DFT results

1. free-standing (210) slab of antipolar orthorhombic (Pbca) ZrO$_{2}$ with 7 cation layers, bare slab, Miller indices for a 10.1 × 5.3 × 5.1 Å cell: r²SCAN+rVV10 (remark: not checked against measurements) mean cation Bader charge in cation layer 1 (counted from the face with the higher vacuum level) 2.59 e, mean cation Bader charge in cation layer 2 (counted from the face with the higher vacuum level) 2.66 e, mean cation Bader charge in cation layer 3 (counted from the face with the higher vacuum level) 2.68 e, mean cation Bader charge in cation layer 4 (counted from the face with the higher vacuum level) 2.68 e, mean cation Bader charge in cation layer 5 (counted from the face with the higher vacuum level) 2.68 e, mean cation Bader charge in cation layer 6 (counted from the face with the higher vacuum level) 2.66 e
2. wurtzite gallium mononitride (space group P6$_{3}$mc), interstitial W, charge +3, spin 1/2, about Cs symmetry, nucleus: W with 5 N at 1.97 to 2.49 Å and 1 Ga at 2.40 Å, part of the defect and with the most spin: DD-PBE0 on HSE06 geometries (remark: transition-metal guests' couplings missed their lab check; much of the isotropic part may be the PAW potential's error; the PAW potential made test molecules' isotropic parts too large; the orbital term is left out, and may be large; the isotropic part lacks core polarization) isotropic ¹⁸³W hyperfine coupling a -168 MHz
3. the gas-phase dissociative ionization e⁻ + InOF → InO⁺ (as loosely held pieces) + F + 2 e⁻: CCSD(T)//ωB97X-D3(BJ) (remark: not checked against measurements; a large triples correction) thermochemical threshold energy at 0 K 12.96 eV
4. gas-phase reaction Si(CH2SiMe3)Cl3 → SiCl3 + CH2SiMe3: a collision-limit estimate on CCSD(T)//PBE0-D3(BJ) (remark: not checked against measurements) log10 of an upper bound on the high-pressure rate constant in s⁻¹ (200 °C) -23.3, log10 of an upper bound on the high-pressure rate constant in s⁻¹ (300 °C) -15.7, log10 of an upper bound on the high-pressure rate constant in s⁻¹ (400 °C) -10.3
5. hydroxylated α-cristobalite SiO$_{2}$(101) with 4.9 single silanols per nm², etch step (*O)3Si(OH) + HCl(g) + H2O(g) → (*O)3SiCl + H2O(g) + H2O(g) (HCl replacing OH, with H2O as the proton's relay), surface unit cell of 1.63 nm²: ωB97M-V//r²SCAN+rVV10 with a CCSD(T) cluster correction (remark: r2SCAN+rVV10 missed its lab check on barriers; a higher saddle may lie on the way; the saddle covers only a later part of the step; the saddle covers only part of the step) reverse barrier (from the adsorbed products) 0.45 eV
6. AuCu3-type YTl3 (space group Pm-3m), r2SCAN structure: PBEsol product ρλ of resistivity and mean free path (constant mean free path) 11.7 ×10⁻¹⁶ Ω m²
7. gas-phase reaction Al(CH3CH(CH2)CH3)3 → Al(CH3CH(CH2)CH3)2(CH3) + CH3CHCH2: PBE0-D3(BJ) (remark: not checked against measurements) reaction enthalpy at 298 K 90.9 kJ/mol, reaction entropy at 298 K and 1 bar 210 J/(mol K)
8. an isolated pair of neutral He and Ta atoms, lowest electronic state found, relative to the separate atoms: scalar-relativistic LDA (remark: not checked against measurements) interaction energy (0.35 Å apart) 663.4 eV, interaction energy (0.4 Å apart) 468.6 eV, interaction energy (0.45 Å apart) 337.8 eV, interaction energy (0.5 Å apart) 247.5 eV
9. cubic gallium monophosphide (space group F$\bar{4}$3m), intrinsic stacking fault (ISF) on (111), 2% biaxial tensile strain in the plane, periodic repeat of 44 Å: HSE06 on r²SCAN geometries (remark: not checked against measurements; a shift away from the gap comes only from the repetition) calculated band gap narrowing 0.128 eV, valence band edge relative to the perfect crystal's -0.009 eV, conduction band edge relative to the perfect crystal's -0.138 eV
10. free-standing (010) slab of monoclinic (P21/c) HfO$_{2}$ with 6 cation layers, NH$_{3}$ coverage of 1 per 26 Å² on each side: HSE06 on r²SCAN+rVV10 geometries (remark: not checked against measurements; sensitive to the arrangement of H; the k-mesh can miss a band edge) ionisation energy (mean of both faces) 6.99 eV, electron affinity (mean of both faces) 1.52 eV, calculated band gap (counting any surface states) 5.47 eV
11. low-density amorphous InGaZnO$_{4}$ (5.53 g/cm³), O atom (neighbours Zn at 1.91 Å (which has 4 O), Ga at 1.92 Å (5 O), Zn at 2.00 Å (4 O), Ga at 2.09 Å (4 O); 2.44 Å from the defect) at interstitial H (charge -1; as H on metal; nearest metals Ga at 1.6 Å, Zn at 2.0 Å, Ga at 2.6 Å, Zn at 3.1 Å and In at 3.2 Å): r2SCAN (remark: not checked against measurements; a learned potential made the glass; usually not the lowest form at this charge; without the cell's charged background, about 0.2 eV higher per unit of positive charge; with the core hole its sign may differ) initial-state O 1s binding-energy shift (relative to its element's mean in the defect-free film) -0.28 eV, initial-state O 1s binding-energy shift (relative to the same atom without the defect) -0.78 eV
12. O vacancy with added N near the amorphous SiO$_{2}$/amorphous InGaZnO$_{4}$ interface (model 2), 6.6 Å into the a-InGaZnO$_{4}$ from interface 1: HISS (remark: one site in one model; includes a wider rearrangement of the stack; an unsure charge correction; the same calculation in HSE06 missed its lab check) transition level above valence band of amorphous InGaZnO4 (+4/-1) 2.19 eV
13. p(2×1)-O/Mo(110) (0.5 ML, threefold hollow), N atom (in NH2; bonded to 2 H, and to 2 Mo of the surface) of the adsorbed product of the step NH3 → NH2* + H* (NH3 dissociates at a bond to H), adsorbed at a surface density of 0.89 × 10¹⁴ per cm²: PBEsol ΔSCF on r²SCAN+rVV10 geometries (remark: the product may have lower forms) core-level N 1s binding energy (from the Fermi level, calibrated to one measured line) 398.14 eV
14. Pt6/Ru(0001), lowest-energy structure found, unreacted with the surface: PBEsol (remark: the same calculation in r2SCAN+rVV10 missed its lab check; a larger cell may hold a lower, longer shape) binding energy per atom against isolated adatoms (positive if bound) 0.50 eV, energy to detach one atom as an isolated adatom 0.99 eV, energy per atom relative to the bulk metal 0.08 eV, energy to split into adsorbed clusters of 4 and 2 atoms 1.43 eV, energy to split into adsorbed clusters of 3 and 3 atoms 1.14 eV
15. amorphous Si$_{3}$N$_{4}$ with 4.3 × 10¹⁴ F/cm² and 4.3 × 10¹⁴ NH/cm², etch step (*N)3SiF + HF(g) + H2O(g) → (*N)2SiF2 + *NH + H2O(g) (HF breaking the Si-N back bond, with H2O as the proton's relay), fourfold-coordinated Si, initially 1.58 Å from F and 1.73/1.77/1.80 Å from its N neighbors, 1.77 Å bond dissociates, 1.16 nm² simulation cell: RPBE//r²SCAN+rVV10 (remark: r2SCAN+rVV10 missed its lab check on barriers; its edge-sharing tetrahedra may be unusually reactive; one patch of a glass that a learned potential made; one site of one small amorphous model; the surface is metastable, as it has a lower form) activation barrier (from the adsorbed state) 1.38 eV, transition-state energy (relative to the separated reactants) 0.76 eV, reverse barrier (from the adsorbed products) 1.06 eV
16. a-SiN:H with 20 at.% H (Si$_{44}$N$_{62}$H$_{26}$ model), reaction Si-H + H2O → Si-OH + H2 of one molecule with one Si-H bond, for a single site chosen for its low-energy transition state, bond length 1.48 Å, the Si under attack bound to 1 H and 3 N and the departing H to 1 Si: rev-vdW-DF2 on r²SCAN+rVV10 geometries (remark: barely checked against measurements; the glass is a bond-switching model; other bonds change too; probably about 0.2 eV too low, to judge by coupled cluster on molecules) transition-state energy (relative to the free gas and the empty glass) 1.03 eV, activation barrier (from the molecule's lowest state beside the bond) 1.81 eV
17. SiC adsorbed on Ru/Si-terminated CsCl-type RuSi(110): rev-vdW-DF2 (remark: this method missed its lab check) formation energy (against CH4(g), SiH4(g) and H2(g)) 1.86 eV
18. hexagonal La2O3 (space group P-3m1), Al on La's site, charge -1, spin 1/2, about Cs symmetry, nucleus: La with 7 O at 2.37 to 2.83 Å, 3.9 Å from the atom with the most spin: HSE06 (remark: the cell is far too small for this state) net spin on the atom (in its Voronoi cell) 0.053 electrons, net p spin on the atom (in its PAW sphere) 0.002 electrons, net d spin on the atom (in its PAW sphere) 0.021 electrons, net f spin on the atom (in its PAW sphere) 0.007 electrons
19. Si(100)-(2×1):H with one H bonded to each Si of every dimer, gain peak (mostly the Si-H stretch of SiH bonded to three Si) in the infrared difference spectrum (after less before, reacting groups only, field normal to the surface, 20 cm-1 line width) of the step Si-H* + SiCl4 → Si-SiCl3* + HCl, 1.2 nm² supercell: r²SCAN+rVV10 (remark: not checked against measurements; this method's intensities are noisy on Si and Ge, and weak ones by twofold or more; the product may have lower forms) infrared intensity gained (per cell, as that of one line of the same height) 20 km/mol
20. L12 Al3Sc (space group Pm-3m), Sb on Sc's site: r2SCAN (remark: not checked against measurements) relaxation volume 10.3 Å³, slope of the formation energy with tensile biaxial strain in the (001) plane -96 meV/%, slope of the formation energy with tensile strain under uniaxial stress along [100] -40 meV/%
21. reaction iPr-dad* → 2 CH3CH(CH3)NCH* on Ni/Si-terminated NiSi(111), iPr-dad: 1,4-diisopropyl-1,4-diazabutadiene: RPBE//rev-vdW-DF2 (remark: the surface itself rearranges; the barrier may be too low, as DFT didn't follow the whole path) activation barrier from the adsorbed reactant 0.52 eV
22. tetragonal KNbO$_{3}$(001) film (space group P4mm) between two short-circuited IrO$_{2}$-terminated SrIrO$_{3}$(001) electrodes, 17 cation layers, KO-terminated, cubic perovskite SrIrO$_{3}$ strained to match the film, abrupt interfaces, single domain: PBEsol on r²SCAN+rVV10 geometries (remark: the same calculation in r2SCAN+rVV10 missed its lab check; sensitive to spin; a band edge may be pinned at the Fermi level; includes any change in the interface's bonding) change in the electron barrier on polarization switching (pointing away from the electrode minus toward it) 0.84 eV
23. H-terminated 4H-SiC(0001), reaction CH4(g) + H* → CH3* + H2(g) (exchange with a surface group; the two bonds swap partners) at a surface Si atom, surface cell area 0.98 nm²: transition-state theory on rev-vdW-DF2//r²SCAN+rVV10 (remark: not checked against measurements) log10 of the rate of crossing the barrier in s⁻¹ (from the gas at 1 Torr, per free site, 1100 °C) -8.3, log10 of the rate of crossing the barrier in s⁻¹ (from the gas at 1 Torr, per free site, 1350 °C) -6.4, log10 of the rate of crossing the barrier in s⁻¹ (from the gas at 1 Torr, per free site, 1600 °C) -5.0
24. gaseous Fe(PF3), name: (trifluorophosphine)iron: r²SCAN-D4//ωB97X-D3(BJ) (remark: not checked against measurements; a ground state's spin is unsure) vertical ionization energy 6.96 eV, adiabatic ionization energy 6.86 eV, vertical electron affinity 0.79 eV, adiabatic electron affinity 1.02 eV